Simulation summary

compound	symmetry	method	ΔE_f [eV per atom]	experiment
GeLaNNi	P4/nmm, no. 129	r2SCAN	-0.97	-
MgO3Se	Pnma, no. 62	r2SCAN	-1.76	MgO3Se (amorphous): formation enthalpy = -1.8494 eV/atom (298 K)
CuPbTm	P63mc, no. 186	PBEsol	-0.41	-
GeIn2Te	R-3m, no. 166	r2SCAN+rVV10	-0.09	-
BiMg7Pr24	P4/mmm, no. 123	r2SCAN	-0.09	-
CdMg40N32Zn7	Imm2, no. 44	r2SCANh	-0.68	-
CaRh2Sn2	P4/nmm, no. 129	r2SCAN	-0.66	-
Ag(SeO3)Cl	P-1	r2SCAN+rVV10	-0.53	-
AgHgO4P	Fdd2, no. 43	r2SCAN	-1.41	-
AcLiS2	P21/c, no. 14	r2SCAN+rVV10	-2.17	-
O4TiV	P2/c, no. 13	r2SCAN+U	-2.85	-
SiC6P2H18Cl4	P21/c	r2SCAN+rVV10	-0.43	-